First-principles data

calcium metaphosphate (CaP2O6) (Cc, monoclinic), Na_Ca, Wyck. 4a, frac. coords. 0 0.05 0 | HSE06 hybrid DFT (remark: further charges may be stable) | charge-state transition level (0/-) referenced to the VBM: 0.85 eV | charge-state transition level (0/-) under the CBM: 6.84 eV
PtTeSe4 (C2/m, monoclinic), Sb_Te, under the most favorable growth conditions for the defect | r2SCAN+rVV10 with HSE06 band edges (remark: further charges may be stable) | defect formation energy at the valence band maximum (q = +1): -0.06 eV | defect formation energy at the valence band maximum (q = 0): 0.04 eV
Cu2GaAlSe2S2 (C2), Mg on Ga's site | r2SCAN with HSE06 band edges | charge-state transition level (0/-) referenced to the VBM: 0.10 eV | charge-state transition level (0/-) under the CBM: 2.07 eV
monoclinic HfO2 (P21/c), Sr on Hf's site next to Sr on Hf's site | r2SCAN meta-GGA | E_bind for Sr_Hf′′ + Sr_Hf′′ → (Sr_Hf–Sr_Hf)′′′′ (positive = bound): -0.67 eV